First-principles data

one Pb atom on free-standing monolayer 1T-HfS2 with one S vacancy in the upper face (where it lands from above) was studied in r²SCAN+rVV10 (remark: the spin state depends on the k-mesh), where its local magnetic moment on the Pb atom from Hirshfeld partitioning equals 0.01 Bohr magnetons and its total magnetic moment equals 2 Bohr magnetons.